Calculated properties

Formula & Space group & Functional & Remark & Magnetic moment [Bohr magnetons per atom] \\
\hline
Cd$_{16}$Zn$_{16}$OTe$_{31}$ & Cmm2, No. 35 & r²SCAN & - & 0.00 \\
LiMgAlS$_3$ & Cc, No. 9 & r²SCAN & - & 0.00 \\
Ca$_{12}$NiCu$_{11}$As$_{12}$ & P-62m, No. 189 & HSE & - & 0.00 \\
K$_3$CaY$_3$Sc$_6$Ni$_6$Bi$_8$Se$_3$ & P3m1, No. 156 & r2SCAN+rVV10 & the magnetic order is undecided & 0.02 \\